At the SevenNet-0 (machine-learned potential) level, GaAlN2 (R3m) (+4.5% shear strain between [11-20] and [1-100]) shows an energy relative to the unstrained cell of 8.023 meV/atom and a shear stress of 5.115 GPa.
According to MACE-MPA-0 (machine-learned potential), AuIn4 (Ccce) (+3% shear strain between [001] and [010]) has an energy relative to the unstrained cell of 0.179 meV/atom and a shear stress of 0.073 GPa.